Q: What does HISS give for a neutral Ga-site vacancy (V_Ga) in a sheet of GaBNP (supercell of 32 atoms) (remark: doubtful)?
A: The electron affinity is 5.4 eV.

Task: estimate the r2SCAN+SOC result for the (11-20) surface of SrLaIn [P63/mmc] (11.2 Å film).
Answer: specific surface energy 0.8 J/m²